MgZn2O3 [#36] / DFT-HSE06 / total magnetic moment per atom: 0.00 μ_B/atom
BiGaBr4 [C2/m] / r2SCAN+D4 / total magnetic moment per atom: 0.00 μ_B/atom
TaWSi4 [#65] / rev-vdW-DF2 / total magnetic moment per atom: 0.00 μ_B/atom
RbTh2(PO4)3 [R-3c] / DFT-r2SCAN / total magnetic moment per atom: 0.00 μ_B/atom